Computed values

Task: estimate the r2SCAN, static, by perturbation theory result for LiAl(TeO₃)₂ in P2₁, monoclinic.
Answer: static-limit second-order nonlinear coefficient d for identical polarisations at the optimum orientation 4.68 pm/V and static Kurtz–Perry coefficient d_KP 3.92 pm/V

Q: What does r2SCAN, static, by perturbation theory give for Rb₆HgS₄ in P6₃mc, hexagonal?
A: The static-limit second-order nonlinear coefficient d for identical polarisations at the optimum orientation is 2.38 pm/V and the static Kurtz–Perry coefficient d_KP is 0.97 pm/V.